| Crystal | Space group | Functional | Remark | Total magnetic moment per atom [μ_B/atom] |
|---|---|---|---|---|
| La4Al2O9 | P21/c | HSE06 | - | 0.00 |
| FeRh3Al4 | P4/mmm | r2SCAN | the magnetic order is undecided | 0.07 |
| ScCoSi | Pnma | PBEsol | - | 0.00 |
| Sc6Co5 | I4/mmm | r2SCAN | - | 0.15 |